DFT-PBEsol predicts that a slab cut parallel to the (0001) plane of Pb3Sn (approx. thickness 11 Å, Cu instead of the outermost Pb) has a density of states within about 0.2 eV of the Fermi level of 0.524 states/eV per atom.